Simulation summary

1. CaLa2Ag6 (space group P6/mmm): PBEsol volume per atom 23 Å³ per atom
2. orthorhombic ordered Sn0.5Ge0.25Si0.25 (space group Ama2): optB88-vdW (remark: doubtful: it includes the strain energy of another functional's geometry) formation energy 0.2 eV per atom
3. InAlSe2 (space group C2/m): r2SCAN average bond length from Se to its 2 closest atoms 2.384 angstrom
4. Fe3Pt, slab model of the (100) surface, ≈7 Å thick, Fe → Mn substitution at the outermost Fe sites: PBEsol DOS within ~0.2 eV of EF 0.912 states/eV per atom, spin polarisation near the Fermi level -27.69 %, maximum atom-resolved spin moment 3.861 μB
5. Ti4AuZn (space group P4/mmm), Zr substituting for Ti (next to 8 Ti and 4 Zn), 1 in 16: rVV10 DOS within ~0.4 eV of EF 0.813 states/eV per atom
6. trigonal Pt2Ge (space group P31m), Rh_Ge defect (site 1 of 2), 1 of 9 replaced: r2SCAN lattice constant a 6.836 angstrom, unit-cell edge length c 3.467 angstrom, mean dopant-site bond length (CN = 9) 2.663 angstrom, ΔV_atom/V_atom 0.735 %
7. tetragonal Sr2PdAg (space group P4/mmm): PBEsol bulk modulus 40 GPa
8. tetragonal Ba4Mg3Ag (110) (space group P4/mmm), d_slab = 11.9 Å: MACE-MPA-0 (machine-learned potential) E_surf 0.3 J/m^2
9. trigonal Co3Ni3Cu4 (space group P3m1): r2SCAN formation energy 0.0 eV per atom
10. monoclinic Ga2AlSb3 (space group Cm), Si_Al defect (site 2 of 2), Si doping level: 25%: r2SCAN lattice constant a 18.92 angstrom, cell length b 4.365 angstrom, unit-cell edge length c 8.743 angstrom, mean dopant-site bond length (CN = 4) 2.652 angstrom, ΔV_atom/V_atom 0.497 %
11. trigonal CaMgPt2Al2 (10-10) (space group P-3m1), d_slab = 11.4 Å: PBEsol E_surf 1.7 J/m^2
12. KCN (space group Pmmn), (001) surface, 15.8 Å film: N12-SX theoretical bandgap 6.4 eV
13. FePt2Ni8, slab model of the (100) surface, thickness t ≈ 12 Å (ordered-cell indices), Pd substitution at the outermost Pt sites: PBEsol work function φ 4.7 eV
14. Y6PtIn2 (space group P-62m), Al substituting for In, 1 in 6: r2SCAN substitutional energy 0.6 eV
15. trigonal Ga2Al4N3P3 (space group P3m1), Te_P defect (next to 4 Ga), 1 of 12 replaced: PBEsol theoretical energy of the lowest unoccupied state relative to the highest occupied state 0.000 eV
16. trigonal SrSbAsO6 (space group P312), As_i^{0} defect, 27-atom supercell, referenced to the pure elements: optB86b-vdW (remark: doubtful: it includes the strain energy of another functional's geometry) E_form 4.4 eV